At the r2SCAN level, a Mg-for-Si substitution (MgSi) in 3C-SiC [F-43m] (ground-state configuration in each charge state) (remark: not checked against measurements) shows a transition level ε(-/2-) measured from the VBM of 0.97 eV, a pressure coefficient of the (-1/-2) transition level relative to the valence band maximum of 2 meV/GPa and a pressure coefficient of the energy separation from the (-1/-2) level up to the CBM of -5 meV/GPa. According to r2SCAN on HSE06 geometries, a defect pair of an Al-for-Hf substitution and a N-for-O substitution (AlHf–NO) in baddeleyite-type HfO2 (charge -1, spin 1/2, on the O site with 3 Hf at a mean 2.08 Å, about C1 symmetry, nucleus: O with 3 Hf at 2.03 to 2.14 Å, 2.95 Å from the atom with the most spin) (remark: this charge is never the stable one; in a test radical the isotropic part was over 25% off the all-electron value) has an isotropic hyperfine parameter a for ¹⁷O of -6.67 MHz and an electron–nuclear dipolar coupling constant T for ¹⁷O (A∥ = A_iso + 2T) of -4.08 MHz. According to RPBE//rev-vdW-DF2, dissociation of adsorbed SiHCl into SiH* and Cl* on Si-terminated t-MoSi2(112) (tetragonal) (remark: not checked against measurements; the surface itself rearranges) has a reaction energy E_rxn, non-interacting separate adsorbates of -0.37 eV. At the optB88-vdW//rev-vdW-DF2 level, adsorbed layer of F atoms on Co/Si-terminated CoSi(100) (lateral cell area: 1.17 nm²) (remark: not checked against measurements) shows an E_f per adsorbate at 0.9 nm⁻² (average, referenced to F2(g)) of -3.90 eV, an E_f per adsorbate at 2.6 nm⁻² (average, referenced to F2(g)) of -3.90 eV and an E_f per adsorbate at 5.1 nm⁻² (average, referenced to F2(g)) of -3.85 eV. At the PBEsol level, the band of the C-H stretch of CH bonded to two C and Hf (5 modes per cell) at the reacting site before the step O-Hf(C5H5)(NMe2)2* → O-HfH(C5H5)(NMe2)* + MeN=CH2 (earlier: HfCp(NMe2)3 binds at O-H and loses NMe2 as HNMe2) on OH-terminated α-cristobalite SiO2(101) with 4.9 single Si-OH groups per nm² (A_cell = 1.6 nm²) (remark: not checked against measurements) shows a surface-normal component of the infrared intensity per cell of 9.0 km/mol. At the r2SCAN+rVV10 level, tricarbonyl(trimethylenemethane)ruthenium adsorbed on a full inhibitor layer of aniline (bound by aniline + OH* → C6H6N* + H2O; 2.7 per nm²) on amorphous TiO2 with 4.1 OH per nm² (1.46 nm² cell) (remark: not checked against measurements; one patch of a glass that a learned potential made) shows a molecular E_ads, negative for exothermic adsorption of -0.92 eV. At the r2SCAN+rVV10 level, wurtzite ZnO co-doped with Li (8.33% of cation sites) and Ga (8.33% of cation sites) (σ = 0, single SQS configuration, Zn40Li4Ga4O48) shows a mean basal-plane Born effective charge of Zn (⊥ c) of 2.07 e, an average Born effective charge of Zn along the c axis of 2.10 e, a mean basal-plane Born effective charge of Li (⊥ c) of 1.03 e, an average Born effective charge of Li along the c axis of 1.08 e, a mean basal-plane Born effective charge of Ga (⊥ c) of 2.80 e and an average Born effective charge of Ga along the c axis of 2.77 e. According to LAK ΔSCF on r2SCAN geometries, an In atom (with a share of the trapped electrons; neighbours O at 2.17, 2.18 and 2.19 Å; nearest metal In at 2.90 Å; 3.46 Å from the defect) at interstitial H (charge -1; as a hydroxyl; nearest metals Ga at 2.4 Å, In at 2.6 Å, In at 2.6 Å, Ga at 2.8 Å and In at 2.9 Å) in amorphous indium-gallium oxide (2:1 In:Ga) (remark: not checked against measurements; a learned potential made the glass; metals trap two of the electrons, and in HSE06 such forms are almost never as stable as charge +1; without the cell's charged background, about 0.2 eV higher per unit of positive charge) has an EB(In 3d) − ⟨EB(In 3d, defect-free film)⟩ of -0.17 eV. At the LAK on r2SCAN geometries level, an In atom (bonded to 5 O at 2.06 to 2.26 Å) in amorphous InGaZnO4 (cooled at 3 K/ps) (defect-free, quenched sample 2) (remark: such values missed their lab check, which had only other elements; a learned potential made the glass) shows a ¹¹⁵In quadrupolar coupling constant C_Q of -216 MHz. At the ωB97M-V//ωB97X-D3(BJ) level, gaseous BMe(NH3) (name: ammine(methyl)boron) shows a B 2p AO contribution to the ionized MO (vertical ionization) of 43 %, a B 2s AO contribution to the ionized MO (vertical ionization) of 34 %, a H 1s AO contribution to the ionized MO (vertical ionization) of 10 %, a proportion of the orbital vacated on vertical ionisation lying outside the occupied shells of the free atoms of 7 % and an rms radius of the hole orbital for vertical ionization of 1.6 Å. According to PBE0-D3(BJ) on r2SCAN+rVV10 geometries, the reaction Si-O + HCl → Si-Cl + H-O of one molecule with one Si-O bond in SiCO glass without hydrogen (carbon content 9 at.%, represented by Si42C10O64) (for one 1.65 Å Si–O bond selected for low transition-state energy, attacked Si coordinated by 3 O and 1 C, leaving O by 2 Si, Si–O–Si angle 92°) (remark: the glass is a bond-switching model) has a computed electronic gap of the cell at k = 0 before the gas molecule enters of 6.71 eV, a computed Γ–Γ gap of the periodic cell at the reactant-complex geometry of 6.78 eV and a computed Γ–Γ gap of the periodic cell in the product configuration of 6.76 eV. According to B2GP-PLYP-D3(BJ)//ωB97X-D3(BJ), the gas-phase dissociative ionization e⁻ + Mo(O)H → MoH + O⁺ + 2 e⁻ (remark: not checked against measurements) has a reaction threshold energy from thermochemistry at 0 K of 19.72 eV. According to ωB97X-D3(BJ), gaseous ZrCl3(OCH2CF3)⁺ (doublet, rearranged, cation of: trichloro(2,2,2-trifluoroethoxo)zirconium) has a zero-point vibrational energy of 1.403 eV. According to PBEsol on r2SCAN+rVV10 geometries, a t-ZrO2 (100) slab in vacuum (P42/nmc, 8 cation layers) (Miller indices referred to a 3.6 × 3.6 × 5.2 Å cell, 1 NH3 adsorbed per 37 Å² surface cell on each side) (remark: not checked against measurements; it may have no barrier to the lower form; only metastable) has an E_surf (mean of both faces, relative to the crystal and free NH3 at 0 K) of 0.97 J m-2 and an energy above the monoclinic bulk (space group P21/c), with NH3 referenced to the free molecule at 0 K of 362.1 meV per cation. At the scalar-relativistic Hartree-Fock level, the oxygen–cobalt neutral-atom pair in isolation (lowest electronic state found, relative to the separated-atom limit) (remark: not checked against measurements) shows an interaction energy at a separation of 0.4 Å of 869.7 eV, an interaction energy at a separation of 0.45 Å of 604.7 eV, an interaction energy at a separation of 0.5 Å of 422.5 eV, an interaction energy at a separation of 0.6 Å of 216.0 eV, an interaction energy at a separation of 0.7 Å of 118.5 eV and an interaction energy at a separation of 0.8 Å of 69.50 eV. According to r2SCAN, an O atom (bonded to 2 In and 2 Ga; 2.92 Å from the defect) at an O vacancy holding one H (charge -1; as H on metal; the missing O was bonded to 2 In and 2 Ga; nearest metals Ga at 1.8 Å, Ga at 2.2 Å, In at 2.3 Å, In at 2.3 Å and Ga at 3.4 Å) in amorphous In-Ga-Zn-O (In:Ga:Zn = 4:1:1) (remark: such values missed their lab check; a learned potential made the glass; the structure isn't a minimum in HSE06; it may ionize in a larger cell; metals trap two of the electrons, and in HSE06 such forms are almost never as stable as charge +1) has a C_Q(¹⁷O) of 4.24 MHz and a quadrupole asymmetry parameter η of 0.45. According to r2SCAN-D4//ωB97X-D3(BJ), dissociative electron attachment to gas-phase Si(NCO) giving NCO⁻ and Si (remark: not checked against measurements) has a reaction threshold energy from thermochemistry at 0 K of 1.30 eV. According to PBEsol, P diffusion in fcc Cu (bulk) (remark: the same calculation in r2SCAN missed its lab check) has a migration energy of the P–vacancy pair on Cu sites of 0.63 eV and a migration barrier of the P interstitial or interstitialcy of 0.64 eV. At the HSE06 on r2SCAN geometries level, a Zn atom (bonded to 4 O; to 5 O without the defect; 2.77 Å from the defect) at interstitial H (charge -1; as a hydroxyl; nearest metals Ga at 2.3 Å, Zn at 2.8 Å, Ga at 3.0 Å, Ga at 3.1 Å and Ga at 3.1 Å) in amorphous gallium-zinc oxide (5:1 Ga:Zn) (remark: such values missed their lab check; a learned potential made the glass; metals trap two of the electrons, and in HSE06 such forms are almost never as stable as charge +1) shows an electric quadrupole interaction constant C_Q(⁶⁷Zn) of 18.7 MHz. According to CCSD(T)//ωB97X-D3(BJ), the gas-phase dissociation PhNHMe → C6H6N (SMILES [NH]c1ccccc1) + CH3 (parent molecule: N-methylaniline) (remark: not checked against measurements) has a bond dissociation energy at 0 K of 3.07 eV. At the LAK on r2SCAN geometries level, bulk SiGe (F-43m) in which 3.12% of the silicon sites are occupied by boron (impurity density 7.3×10²⁰ cm⁻³) (chemically ordered alloy, periodic neutral impurities, r2SCAN lattice of the undoped host, spin-orbit coupling neglected) (remark: not checked against measurements) shows a penetration of the Fermi level into the valence band of 0.288 eV and a conduction band minimum relative to the Fermi level of 1.385 eV. At the HSE06 level, a Zr atom (bonded to 7 O at 2.06 to 2.25 Å; 6.3 Å into the monoclinic ZrO2 from the interface) in a stack of layer of (001)-oriented m-ZrO2 with an amorphous SiO2 underlayer (remark: one small model of the interface) shows a q_IAO(Zr) in the ground state of 1.59 e. At the r2SCAN level, an Ir-for-Zn substitution (IrZn) in wurtzite ZnO (q = +3) (remark: such values missed their lab check, which had only other elements) shows a Zn 2p binding-energy shift from the defect-free crystal in the initial-state approximation (average of 3 atoms 3.1 Å from the defect center) of 1.64 eV, an initial-state Zn 2p ΔBE referenced to the defect-free host (1 atom, distance to defect center 3.4 Å, algebraic minimum over 2 nonequivalent sites at that distance) of 1.14 eV, a Zn 2p BE(defective) − BE(pristine), initial state only, 6-atom mean for the higher-valued of 2 kinds of site at 3.4 Å from the defect centre of 1.56 eV and an initial-state ΔBE(Zn 2p) vs. defect-free crystal (single atom at r = 5.3 Å from defect center) of 1.83 eV. According to PBE0-D3(BJ) on r2SCAN+rVV10 geometries, one HF molecule in glassy phosphosilicate network of composition Si32P4O74 with 0.125 P atoms per Si (remark: not checked against measurements; the glass is a bond-switching model; in some cells a lower path may be missing) has a median permeation activation energy EP (5 cells, maximum along the most favorable pathway through the glass, measured from the free gas) of 0.11 eV and a migration barrier from the lowest-energy site to the highest saddle point on the most favorable path through the glass, median across 5 simulation cells of 0.78 eV.